We ran DFT-PBEsol on lithium on a lattice site in cubic diamond (carbon) (q = +1, 2S = 2, with off-center relaxation of Li) (remark: from a small supercell, whose images affect the defect strongly; rough, as a distortion around the defect is nearly unstable) and found that its on-site force constant of Li (softest direction) is 2.5 eV/Å², its on-site force constant of Li (intermediate direction) is 19.3 eV/Å² and its on-site force constant of Li (stiffest direction) is 19.6 eV/Å².